PBEsol on HSE06 geometries gives hafnium on the gallium site (Hf(Ga)) in zinc-blende gallium monophosphide [F-43m] (charge 0, spin 1/2, about D2 symmetry, nucleus: P with 4 Ga at 2.35 to 2.36 Å, 5.97 Å from the atom with the most spin, mean of 4 alike) (remark: the isotropic part lacks core polarization; in a test radical the isotropic part was over 25% off the all-electron value) a ³¹P Fermi contact hyperfine constant of 7.08 MHz and a ³¹P dipolar HFC A_dip (A∥ = A_iso + 2A_dip) of 0.77 MHz.